First-principles data

[r2SCAN] MoNiP₂ (P6₃/mmc): σ_abs/V for a small spherical nanoparticle in water at λ = 400–700 nm = 11 μm²/μm³, σ_abs/V for a small spherical nanoparticle in water at λ = 700–1350 nm = 5.0 μm²/μm³
[r2SCAN] Sc₄CoPd₃ (P4/mmm): Sc–Co nearest-neighbor distance = 2.76 Å, Sc–Pd nearest-neighbor distance = 2.81 Å
[r2SCAN] Sr₆InGe₂ (Immm): Ge 4p electron count per atom (filled states) = 4.0, DOS-weighted average of E − EF over occupied Ge 4p states = -1.24 eV
[r2SCAN] U₂Co₂In (P4/mbm): DOS at EF with SOC = 1.36 per eV per atom